Calculated properties

HSE06 on r²SCAN geometries predicts that an O atom (bonded to 1 In, 1 Ga and 1 Zn; 3.19 Å from the defect) at an O vacancy holding two H (charge +2; as one H on metal and a hydroxyl; the missing O was bonded to 1 In, 1 Ga and 2 Zn; nearest metals Zn at 1.9 Å, Zn at 2.0 Å, Ga at 2.2 Å, In at 2.4 Å and Ga at 3.5 Å) in amorphous In-Ga-Zn-O (In:Ga:Zn = 1:4:1) (remark: such values missed their lab check; a learned potential made the glass; the structure isn't a minimum in HSE06) has a ¹⁷O QCC (C_Q) of 6.07 MHz.
LAK on r²SCAN geometries predicts that an O atom (bonded to 3 In and 1 Zn at 1.98 to 2.22 Å) in amorphous In-Zn mixed oxide with a molar In-to-Zn ratio of 2:1 (pristine, quenched model 8) (remark: such values missed their lab check; a learned potential made the glass) has a ¹⁷O QCC (C_Q) of -2.01 MHz.
r2SCAN meta-GGA gives an O atom (bonded to 1 In and 2 Ga; 2.75 Å from the defect) at an O vacancy holding one H (charge +1; as H on metal; the missing O was bonded to 3 Ga; nearest metals Ga at 1.9 Å, Ga at 2.3 Å, Ga at 2.7 Å, Ga at 2.9 Å and Ga at 2.9 Å) in amorphous In-Ga mixed oxide with a molar In-to-Ga ratio of 1:2 (remark: such values missed their lab check; a learned potential made the glass) a ¹⁷O QCC (C_Q) of 5.32 MHz and an asymmetry η$_Q$ of the quadrupole coupling tensor of 0.41.
LAK on r²SCAN geometries gives an O atom (bonded to 3 In at 2.00 to 2.11 Å) in amorphous In2O3 (defect-free, quenched sample 7) (remark: such values missed their lab check; a learned potential made the glass) a ¹⁷O QCC (C_Q) of 4.77 MHz.
HSE06 on r²SCAN geometries gives an O atom (bonded to 1 In and 2 Ga; 2.78 Å from the defect) at an O vacancy holding two H (charge 0; as two H on metals; the missing O was bonded to 1 In, 1 Ga and 1 Zn; nearest metals Ga at 1.8 Å, Zn at 1.9 Å, In at 2.2 Å, Ga at 3.2 Å and Ga at 3.5 Å) in amorphous In-Ga-Zn oxide (In:Ga:Zn = 3:2:1) (remark: such values missed their lab check; a learned potential made the glass) a ¹⁷O QCC (C_Q) of 6.13 MHz.
HSE06 on r²SCAN geometries gives an O atom (bonded to 1 In, 1 Ga and 1 Zn; 2.86 Å from the defect) at an O vacancy with one H 3.6 Å away (charge -1; as H on metal; the missing O was bonded to 4 Zn; the metals nearest to the vacant site are Zn at 1.6 Å, In at 1.6 Å, Zn at 1.9 Å, Zn at 3.3 Å and Zn at 3.5 Å) in amorphous In-Ga-Zn-O (In:Ga:Zn = 1:3:6) (remark: such values missed their lab check; a learned potential made the glass; metals trap two of the electrons, and in HSE06 such forms are almost never as stable as charge +1) a ¹⁷O QCC (C_Q) of 4.92 MHz.
LAK on r²SCAN geometries predicts that an O atom (bonded to 2 In and 2 Ga; 3.97 Å from the defect) at an O vacancy holding one H (charge -1; as H on metal; the missing O was bonded to 1 In and 3 Zn; nearest metals Zn at 1.7 Å, Zn at 1.9 Å, In at 2.0 Å, Zn at 2.1 Å and Zn at 3.3 Å) in amorphous In-Ga-Zn-O (In:Ga:Zn = 3:1:2) (remark: such values missed their lab check; a learned potential made the glass; it may ionize in a larger cell; metals trap two of the electrons, and in HSE06 such forms are almost never as stable as charge +1) has a ¹⁷O QCC (C_Q) of 3.68 MHz.
r²SCAN with semicore states predicts that an O atom (bonded to 1 Ga and 2 Zn at 1.87 to 1.99 Å) in amorphous Ga-Zn mixed oxide with a molar Ga-to-Zn ratio of 1:1 (pristine, quenched model 5) (remark: such values missed their lab check; a learned potential made the glass) has a ¹⁷O QCC (C_Q) of -4.37 MHz.
LAK on r²SCAN geometries predicts that an O atom (bonded to 3 In and 1 Ga; 3.43 Å from the defect) at an O vacancy holding one H (charge +1; as H on metal; the missing O was bonded to 4 In; nearest metals In at 2.2 Å, In at 2.2 Å, In at 2.5 Å, In at 2.6 Å and Ga at 3.6 Å) in amorphous In-Ga oxide (In:Ga = 2:1) (remark: such values missed their lab check; a learned potential made the glass) has a ¹⁷O QCC (C_Q) of -2.13 MHz.
r2SCAN meta-GGA gives an O atom (bonded to 1 In and 3 Zn; 2.96 Å from the defect) at an O vacancy holding one H (charge +1; as H on metal; the missing O was bonded to 4 Zn; nearest metals Zn at 1.9 Å, Zn at 2.0 Å, Zn at 2.1 Å, Zn at 2.7 Å and Zn at 3.4 Å) in amorphous In-Zn mixed oxide with a molar In-to-Zn ratio of 1:3 (remark: such values missed their lab check; a learned potential made the glass) a ¹⁷O QCC (C_Q) of -1.92 MHz and an asymmetry η$_Q$ of the quadrupole coupling tensor of 0.43.
HSE06 on r²SCAN geometries predicts that an O atom (bonded to 2 Ga and 1 Zn; 3.26 Å from the defect) at an O vacancy holding one H (charge -1; as H on metal; the missing O was bonded to 2 Ga and 1 Zn; nearest metals Ga at 1.8 Å, Ga at 1.9 Å, Ga at 3.1 Å, Ga at 3.1 Å and Zn at 3.3 Å) in amorphous Ga-Zn oxide (Ga:Zn = 2:1) (remark: such values missed their lab check; a learned potential made the glass; metals trap two of the electrons) has a ¹⁷O QCC (C_Q) of 5.60 MHz.
LAK on r²SCAN geometries gives an O atom (bonded to 1 In and 2 Ga at 1.85 to 2.14 Å) in amorphous In-Ga-Zn-O (In:Ga:Zn = 5:1:6) (pristine, quenched model 5) (remark: such values missed their lab check; a learned potential made the glass) a ¹⁷O QCC (C_Q) of 4.02 MHz.